Calculated properties

TaLaBa2Se6 (space group R-3, no. 148) by GGA-PBEsol -> volume per atom 29.7 Å3/atom
As3AlN4 (space group R3m) by MACE-MPA-0 (machine-learned potential) -> volume per atom 17.2 Å3/atom
CoZnTi4N2 (space group Amm2, no. 38), (010) in-plane biaxial strain of -1.2% by r²SCAN -> volume per atom 11.7 Å3/atom
PtCu2Ti (space group P4mm, no. 99) by GGA-PBEsol -> volume per atom 13.4 Å3/atom